Simulation summary

[DFT-HSE06] Zr3B2 (P4/mbm): V/N = 15.1 Å³/atom
[PET-OMAD-S+D3(BJ) (machine-learned potential)] In2GaAlSb4 (R3m): G_VRH = 22.05 GPa, Young's modulus (Voigt–Reuss–Hill average) = 57.46 GPa, stiffness matrix element C11 = 81.65 GPa, stiffness matrix element C12 = 32.43 GPa, stiffness matrix element C13 = 29.39 GPa, stiffness matrix element C33 = 91.34 GPa